Calculated properties

The reaction Si-N + HF → Si-F + H-N of one molecule with one Si-N bond in amorphous SiOCN with 11% H (modelled as Si40O40N18C10H14) (at one 1.75 Å bond picked for a low product, with the attacked Si bonded to 2 O and 2 N, and the leaving N to 3 Si at angles of 125° and 126° to the bond) was studied in r²SCAN+rVV10 (remark: this method missed its lab check on reaction energies; the glass is a bond-switching model), where its reaction energy ΔE referenced to the isolated molecule and the bare glass, negative if favorable equals -1.75 eV. one oxygen atom introduced into the amorphous Ta₅₀N₃₂O₁₈ structure (averaged over structural models, ZPE neglected) was studied in r²SCAN (remark: not checked against measurements; a learned potential made the glass), where its solution energy per atom at the most stable site relative to triplet O₂ gas equals -4.29 eV. Ni3Ti-type ZrPd₃ was studied in r²SCAN, where its lattice parameter a equals 5.644 Å and its lattice parameter c equals 9.279 Å. In the lab, it shows a = 5.612, c = 9.235 Å (DO24). Within rev-vdW-DF2, CH3 adsorbed on bare RuAl(110) (coverage 1.00 per nm², intact) is found to have a shortest C(adsorbate)-Ru(surface) bond length of 2.29 Å. Within HSE06 on r²SCAN geometries, an O atom (bonded to 2 In and 1 Ga; to 1 In and 1 Ga without the defect; 3.77 Å from the defect) at an O vacancy holding two H (charge +2; as one H on metal and a hydroxyl; the missing O was bonded to 3 In and 1 Zn; nearest metals In at 2.0 Å, Zn at 2.1 Å, In at 2.3 Å, In at 2.7 Å and Ga at 3.1 Å) in amorphous InGaZnO_x (In/Ga/Zn molar ratio 4/2/3) (remark: such values missed their lab check; a learned potential made the glass) is found to have a ¹⁷O QCC (C_Q) of 6.14 MHz. Within HSE06 on r²SCAN geometries, a Zn atom (bonded to 4 O; 3.80 Å from the defect) at an O vacancy (charge 0; the missing O was bonded to 1 In and 3 Zn; nearest metals In at 1.6 Å, Zn at 1.8 Å, Zn at 2.3 Å, Zn at 2.4 Å and Ga at 3.6 Å) in amorphous InGaZnO_x (In/Ga/Zn molar ratio 1/1/2) (remark: such values missed their lab check; a learned potential made the glass) is found to have a ⁶⁷Zn quadrupole coupling constant (C_Q) of 27.4 MHz. Within DD-r²SCAN, an Al_La center in hexagonal La₂O₃ (N↑ − N↓ equivalent to 0 μB at q = 0 and 1 μB at q = -1) (remark: depends on the cell's size; the host also self-traps holes; such values missed their lab check) is found to have an emission FWHM at 0 K for hole capture in charge state -1 of 0.48 eV. Within CCSD(T)//ωB97X-D3(BJ), the gas-phase dissociation InMe2(NSi2H6) → InMe(NSi2H6) + CH3 (remark: not checked against measurements) is found to have an energy required to break the bond at T = 0 K of 2.70 eV. A free-standing 0.18 nm thick (010) film of TiSi [Pnma] (1 atomic layer, 300 K, current along [001]) was studied in PBEsol on rescaled r²SCAN geometries (remark: not checked against measurements; partly reconstructed from the ideal cut; functionals differ widely on its moments; gapped, so only thermal carriers conduct and the value is very unsure), where its ballistic conductance normalised to width equals 0.0413 G₀/nm, its conductance per unit cross-section in the ballistic limit equals 0.0177 ×10¹⁵ S/m², its ballistic conductance per unit area normalised by its bulk value equals 0.0722 and its σ/σ_bulk (same constant τ) equals 0.0427. Within rev-vdW-DF2, SiHI₃ adsorbed on the Si-terminated (101̄1) surface of hexagonal MoSi₂ (remark: this method missed its lab check) is found to have an adsorption energy E_ads (negative = bound) of -0.70 eV and a ΔE_form with HI, SiH₄ and H₂ gases as the energy reference of -2.72 eV. Within PBEsol ΔSCF on r²SCAN geometries, an N atom (bonded to 1 H at 1.04 Å and 3 Ti at 2.15 to 2.29 Å; bonded to the added H; 2.1 Å into the electrode from the electrode's outer plane) at interstitial H (2.7 Å into the electrode from the electrode's outer plane) in a stack of monoclinic HfO2(010) between TiN(001) electrodes with 3.7 more O per nm² (remark: atoms' shifts narrowly missed their lab check; one small model of the interface) is found to have a ΔE_B(N 1s) relative to the same atom in the defect-free system of 0.58 eV, a N 1s initial-state shift referenced to the same atom without the defect of 0.26 eV and a final-state component of the N 1s CLS vs. the same atom in the defect-free cell of 0.32 eV. Within r²SCAN, an In atom (neighbours O at 2.14, 2.14, 2.15, 2.18 and 2.24 Å; nearest metal Zn at 3.08 Å; 2.29 Å from the defect) at an O vacancy (charge +1; the missing O was bonded to 2 In, 1 Ga and 1 Zn; nearest metals Ga at 1.9 Å, Zn at 2.0 Å, In at 2.2 Å, In at 2.3 Å and In at 3.7 Å) in amorphous InGaZnO₄ quenched at 270 K/ps (remark: a learned potential made the glass; it may ionize in a larger cell; this form is never the stable one in HSE06) is found to have a site-projected s spin magnetisation (PAW sphere) of 0.025 electrons, an α minus β p-electron population in the atom's PAW sphere of 0.007 electrons and an atomic d spin population ρ_d within the PAW radius of 0.003 electrons.